Computed values

1. Nb3Sb [Pm-3n]: r2SCAN density 9.03 g/cm3, energy relative to competing phases -140 meV/atom, cohesive energy Ec 5.82 eV atom⁻¹, density of states at the Fermi level 0.33 per eV per atom [measured: density 8.83 g/cm³ (β-W)]
2. Pmn21 Cu2MgSiS4(010) on Pm-3m SrTiO3(100): r2SCAN+rVV10 with HSE06 band edges ΔEv (Cu₂MgSiS₄ relative to SrTiO₃) 1.27 eV, ΔEc (Cu₂MgSiS₄ relative to SrTiO₃) 1.04 eV
3. Cmcm NiB(110) on R-3m LaCuO2(01-12): r2SCAN+rVV10 with HSE06 band edges (remark: this method failed a lab check: a barrier's change between two metals on one substrate) electron Schottky barrier 1.88 eV, hole Schottky barrier 1.93 eV
4. LaCu₂(10-11) on a CsF(100) substrate: r2SCAN+rVV10 with HSE06 band edges (remark: this method failed a lab check: a barrier's change between two metals on one substrate) electron Schottky barrier 1.28 eV, hole Schottky barrier 6.06 eV
5. AgScO₂(0001)/ZnPtF₆(01-12) interface: r2SCAN+rVV10 W_sep 0.653 J/m2, shortest interatomic distance across the interface 2.23 angstrom, interface dipole -2.72 eV
6. La₂SiO₅(100)/Ag(111) interface: r2SCAN+rVV10 (remark: this method failed a lab check: a work of adhesion's change between two substrates) W_sep 0.770 J/m2, work of adhesion (limited to the metal's work of cohesion) 0.775 J/m2, wetting angle 112 deg
7. ZnO(10-10)/SiO₂(110) [I-42d] interface: r2SCAN+rVV10 shortest interatomic distance across the interface 1.64 angstrom
8. R-3m KErS2(10-14) on Pm-3m BaSnO3(100): r2SCAN+rVV10 with HSE06 band edges (remark: 4f levels left out) ΔEv (KErS₂ relative to BaSnO₃) 2.04 eV, ΔEc (KErS₂ relative to BaSnO₃) 2.65 eV